Task: estimate the r2SCAN+rVV10 result for an unsupported r-HfO2(111) film (R3, 5 cation layers) (indexed on a 5.1 × 5.1 × 5.1 Å cell, with 1 × (OH⁻ added on the positive face and H⁺ added on the negative face) per 44 Å² cell, faces named by its polarization as cut) (remark: not checked against measurements; the film left that phase as it relaxed, and what it became depends on the search).
Answer: mean distance from OH to its 2 neighboring cations at the surface with positive polarization charge 2.27 angstrom and average Bader charge qB of OH bridging 2 cations on the positively polarised face -0.69 e

Task: estimate the r2SCAN+rVV10 result for a free-standing (111) slab of polar orthorhombic (Pca21) Hf0.5Zr0.5O2 with 8 cation layers (polar axis c, Hf and Zr in alternate planes, with 1 × (OH⁻ added on the positive face and H⁺ added on the negative face) per 45 Å² cell) (remark: not checked against measurements).
Answer: mean distance from OH to its 2 neighboring cations at the surface with positive polarization charge 2.26 angstrom and average Bader charge qB of OH bridging 2 cations on the positively polarised face -0.69 e

Task: estimate the r2SCAN+rVV10 result for an unsupported (110) nanosheet comprising 6 cationic layers of t-ZrO2 (P42/nmc) (indexed on a 3.6 × 3.6 × 5.2 Å cell, with 1 NH3 taken up on each face per 26 Å² cell) (remark: not checked against measurements; it may have no barrier to the lower form; sensitive to the arrangement of H; only metastable).
Answer: average bond length of OH bonded to 2 cations on the surface with the lower vacuum level 2.14 angstrom and mean QTAIM charge of OH bonded to 2 cations at the surface with the lower vacuum energy level -0.67 e

Q: What does r2SCAN+rVV10 give for a free-standing rock-salt (Fm-3m) MgO(110) slab with 10 cation layers (2×2 cell, with 7 H2O taken up on each face per 50 Å² cell) (remark: not checked against measurements)?
A: The ⟨dM–OH⟩ for surface μ_2-OH is 2.00 angstrom, the average net charge from Bader analysis of surface OH attached to 2 metal centers is -0.80 e, the ⟨dM–OH⟩ for surface μ_4-OH is 2.07 angstrom, the average net charge from Bader analysis of surface OH attached to 4 metal centers is -0.86 e and the average QTAIM charge of surface H2O without cation coordination is -0.02 e.

Q: What does r2SCAN+rVV10 give for a free-standing (100) film of 6 cation layers cut from cubic (fluorite, Fm-3m) CeO2 (with 3 H2O taken up on each face per 29 Å² cell) (remark: not checked against measurements; some molecules are loosely bound and turn easily; sensitive to the arrangement of H)?
A: The average bond length of OH bonded to 2 cations on the surface with the higher vacuum level is 2.37 angstrom, the avg. Bader charge of 2-fold cation-coordinated OH on the slab face with higher E_vac is -0.62 e and the mean Bader charge of H2O bound to no cations (at the face with the higher vacuum level) is -0.01 e.

Task: estimate the r2SCAN+rVV10 result for an unsupported slab model of β-Ga2O3(010) built from 10 cation layers of the C2/m crystal (indexed on a 12.2 × 3.0 × 5.8 Å cell, with 3 HF taken up on each face per 69 Å² cell) (remark: not checked against measurements).
Answer: ⟨dM–OH⟩ for surface μ_2-OH 1.93 angstrom and average net charge from Bader analysis of surface OH attached to 2 metal centers -0.62 e

Task: estimate the r2SCAN+rVV10 result for a freestanding (110)-oriented rutile TiO2 (P42/mnm) film 4 cation layers thick (2×1 cell, with 5 H2O taken up on each face per 38 Å² cell) (remark: not checked against measurements).
Answer: ⟨dM–OH⟩ for surface μ_2-OH 2.00 angstrom, average net charge from Bader analysis of surface OH attached to 2 metal centers -0.62 e, average QTAIM charge of surface H2O without cation coordination 0.01 e, ⟨dM–H2O⟩ for 1-coordinate surface H2O 2.20 angstrom and ⟨q_Bader⟩ of μ_1-H2O at the surface 0.01 e